First-principles data

compound & space group & case & functional & CQ(¹⁴N) [MHz] & site spin magnetisation (Voronoi-cell integration) [electrons] \\
\hline
wurtzite AlN & - & Mn atom occupying an Al lattice site, charge -1, spin 5/2, about C3v symmetry, nucleus: N with 3 Al at 1.84 to 1.85 Å and 1 Mn at 2.08 Å, 2.08 Å from the atom with the most spin & r²SCAN on HSE06 geometries & -0.01 & 0.082 \\
BN & F-43m & Co atom occupying a B lattice site, charge 0, spin 1, about Cs symmetry, nucleus: N with 3 B at 1.51 to 1.53 Å and 1 Co at 1.79 Å, 1.79 Å from the atom with the most spin & r²SCAN on HSE06 geometries & -1.15 & 0.110 \\